Computed values

MACE-MPA-0 (machine-learned potential) gives In2MgO6Ti in R3 a cell volume per atom of 11.8 Å³ per atom.

r²SCAN predicts that Au3GaSb2 in I4/mmm has a cell volume per atom of 22.4 Å³ per atom.